First-principles data

Task: estimate the hybrid DFT (HSE06) result for Au$_{\mathrm{Ni}}$ in Ir$_2$CoNiAl$_4$ (P4/mmm) (substituted fraction x = 1/4).
Answer: DOS near E$_F$ (about ±0.4 eV) 0.210 states/eV per atom, spin polarization near the Fermi level 30.80 %, net spin magnetic moment per cell 4.407 μ_B and maximum local spin moment 1.483 μ_B

Q: What does hybrid DFT (HSE06) give for FeIr$_6$Pt (P4/mmm)?
A: The DOS near E$_F$ (about ±0.4 eV) is 0.720 states/eV per atom, the spin polarization near the Fermi level is 5.57 % and the maximum local spin moment is 3.657 μ_B.

Task: estimate the hybrid DFT (HSE06) result for Co$_6$Ge$_2$Si (P$\bar{6}$2m) (remark: doubtful: the cell isn't fully relaxed).
Answer: DOS near E$_F$ (about ±0.4 eV) 0.378 states/eV per atom, spin polarization near the Fermi level -18.04 % and maximum local spin moment 1.849 μ_B

Task: estimate the DFT-PBEsol result for Nb$_{\mathrm{Ru}}$ in LiAg$_3$Ru$_2$O$_6$ (C2/m) (substituted fraction x = 1/6) (remark: doubtful: two programs disagree under PBEsol).
Answer: DOS near E$_F$ (about ±0.4 eV) 0.374 states/eV per atom, net spin magnetic moment per cell 8.999 μ_B and maximum local spin moment 1.169 μ_B

Q: What does DFT (r2SCAN) give for neutral Va$_{\mathrm{Ge}}$ in Sr$_3$AuIn$_3$Ge$_2$ (P31m) (cell size N$_{atoms}$ = 27)?
A: The DOS near E$_F$ (about ±0.4 eV) is 0.254 states/eV per atom.

Q: What does DFT (r2SCAN) give for neutral Va$_{\mathrm{Te}}$ in Sc$_5$Ge$_2$Te$_2$ (Cmce) (cell size N$_{atoms}$ = 36)?
A: The DOS near E$_F$ (about ±0.4 eV) is 0.863 states/eV per atom.

Task: estimate the DFT (LDA) result for Hf substituting for W in WGe2 (I4/mmm) (1 in 9).
Answer: DOS near E$_F$ (about ±0.4 eV) 0.301 states/eV per atom

Q: What does DFT (r2SCAN) give for V substituting for Nb in YNbN2 (P63/mmc) (1 in 8) (remark: doubtful: the average over energy may be far from the value at the Fermi level itself, and can even change the other way)?
A: The DOS near E$_F$ (about ±0.4 eV) is 0.038 states/eV per atom.

Q: What does DFT (LDA) give for neutral Al$_{\mathrm{Zn}}$ in Mg$_6$ZnAl (P$\bar{6}$m2) (cell size N$_{atoms}$ = 48)?
A: The DOS near E$_F$ (about ±0.4 eV) is 0.387 states/eV per atom.

Q: What does r2SCAN+SOC give for neutral Zr$_{\mathrm{W}}$ (site 2 of 2) in Zr$_3$W$_3$N$_4$ (C2) (cell size N$_{atoms}$ = 30)?
A: The DOS near E$_F$ (about ±0.4 eV) is 0.374 states/eV per atom.

Q: What does DFT (r2SCAN) give for Hg$_{\mathrm{Al}}$ (6-fold site) in Ba$_3$Mg$_2$Al$_7$ (R$\bar{3}$m) (substituted fraction x = 1/28)?
A: The DOS near E$_F$ (about ±0.4 eV) is 0.433 states/eV per atom.

Task: estimate the DFT (r2SCAN) result for Yb$_2$Pd$_5$Pt (I4/mmm).
Answer: DOS near E$_F$ (about ±0.4 eV) 4.425 states/eV per atom, shear modulus (VRH average) 48.89 GPa, Young's modulus E in the Hill approximation 131.1 GPa, formation energy referenced to the Pm$\bar{3}$m phases of YbPt$_3$ and YbPd$_3$ -6.672 meV atom⁻¹, VRH Poisson's ratio 0.341 and polycrystalline longitudinal elastic wave velocity v$_l$ 3.922 km/s

Q: What does HISS give for neutral Va$_{\mathrm{Al}}$ (next to 8 Al and 1 Fe) in LaFeAl$_{11}$ (P$\bar{1}$) (cell size N$_{atoms}$ = 26)?
A: The DOS near E$_F$ (about ±0.4 eV) is 0.337 states/eV per atom.

Task: estimate the DFT (r2SCAN) result for Ba$_7$LaBi$_2$Se$_4$ (P1) (middle pair).
Answer: DOS near E$_F$ (about ±0.4 eV) 0.691 states/eV per atom and defect–defect interaction energy (negative if attractive) -0.109 eV

Task: estimate the DFT (r2SCAN) result for Pd$_{\mathrm{Pt}}$ (14-fold site) in Fe$_3$Co$_3$Pt$_2$Ni$_2$ (Pm) (substituted fraction x = 1/6).
Answer: DOS near E$_F$ (about ±0.4 eV) 0.641 states/eV per atom, spin polarization near the Fermi level -60.61 %, net spin magnetic moment per cell 49.64 μ_B and maximum local spin moment 3.014 μ_B

Q: What does DFT (r2SCAN) give for neutral Zn$_{\mathrm{Ag}}$ (11-fold site) in Ag$_6$ZnSn$_2$ (Immm) (cell size N$_{atoms}$ = 27)?
A: The DOS near E$_F$ (about ±0.4 eV) is 0.299 states/eV per atom.

Q: What does PBEsol+SOC give for Mg6VFeO8 (P4/mmm)?
A: The DOS near E$_F$ (about ±0.4 eV) is 0.294 states/eV per atom, the maximum local spin moment is 3.334 μ_B and the magnitude of the largest atomic orbital magnetic moment is 0.091 μ_B.

Task: estimate the DFT-PBEsol result for neutral Sn$_{\mathrm{V}}$ in VSnS$_4$ (Imma) (cell size N$_{atoms}$ = 36).
Answer: DOS near E$_F$ (about ±0.4 eV) 0.436 states/eV per atom, net spin magnetic moment per cell 0.000 μ_B and maximum local spin moment 0.000 μ_B

Task: estimate the hybrid DFT (HSE06) result for Cd substituting for Sn in Ta3Sn (Pm-3n) (25% Cd).
Answer: DOS near E$_F$ (about ±0.4 eV) 0.894 states/eV per atom

Task: estimate the DFT-PBEsol result for Hf substituting for Pt in PtTe2 (P-3m1) (1 in 9).
Answer: DOS near E$_F$ (about ±0.4 eV) 0.385 states/eV per atom

Q: What does optB88-vdW give for Bi$_{\mathrm{Sb}}$ in CaCu$_2$Sb$_2$O$_4$Se$_2$ (C2/m) (substituted fraction x = 1/8)?
A: The DOS near E$_F$ (about ±0.4 eV) is 0.382 states/eV per atom.

Q: What does BEEF-vdW give for anti-NiAs-type niobium(III) nitride?
A: The DOS near E$_F$ (about ±0.4 eV) is 0.216 states/eV per atom.

Q: What does DFT (LDA) give for NbMoCuAl$_3$ (P6$_3$mc)?
A: The DOS near E$_F$ (about ±0.4 eV) is 0.380 states/eV per atom.

Task: estimate the DFT (LDA) result for Ca$_2$Pt$_3$CuGa$_4$ (P$\bar{4}$m2).
Answer: DOS near E$_F$ (about ±0.4 eV) 0.468 states/eV per atom